Computed values

Calculations on an isolated Kr⁰–Au⁰ atom pair (lowest state found, referenced to the free atoms) with scalar-relativistic ωB97M-V (remark: not checked against measurements) yield an energy relative to the separated atoms at R = 0.35 Å of 9699.5 eV, an energy relative to the separated atoms at R = 0.4 Å of 6691.6 eV, an energy relative to the separated atoms at R = 0.45 Å of 4717.6 eV, an energy relative to the separated atoms at R = 0.5 Å of 3353.8 eV, an energy relative to the separated atoms at R = 0.6 Å of 1789.2 eV and an energy relative to the separated atoms at R = 0.7 Å of 1036.2 eV.

With HSE06 on r²SCAN geometries, we obtain for an In atom (bonded to 5 O at 2.10 to 2.15 Å) in amorphous InGaZnO_x (In/Ga/Zn molar ratio 5/1/3) (quenched structure 1, no defects) (remark: such values missed their lab check, which had only other elements; a learned potential made the glass) a ¹¹⁵In C_Q of -157 MHz.

With harmonic transition-state theory on rev-vdW-DF2, we obtain for the reaction H2* + Cl* → HCl* + H* on Al-terminated θ-CuAl2(001) precovered with 9.6 Cl per nm² (cell cross-section 1.46 nm^2) (remark: this method missed its lab check on clean surfaces' barriers; the surface itself rearranges; an adsorbed state may be short-lived; the layer has a lower arrangement that the search missed; the barrier may be too high, as the path starts above the reactants' lowest state; may include a further rebuilding of the surface) a log₁₀(k_1/s⁻¹), forward step, per site with θ = 1 for each adsorbed reactant, T = 200 °C of -5.3, a log₁₀(k_1/s⁻¹), forward step, per site with θ = 1 for each adsorbed reactant, T = 300 °C of -2.7 and a log₁₀(k_1/s⁻¹), forward step, per site with θ = 1 for each adsorbed reactant, T = 400 °C of -1.0.

With hybrid DFT (HSE06), we obtain for near-interfacial V_O defect containing 2 added H atoms, a-HfO₂ on a-InGaZnO₄ (2.4 Å into the a-InGaZnO₄ from interface 1) (remark: one site in one model; includes a wider rearrangement of the stack; a lower structure may be missing; not checked against measurements) a total detachment energy of 2 H to free atoms at unchanged charge state +2 of 4.83 eV.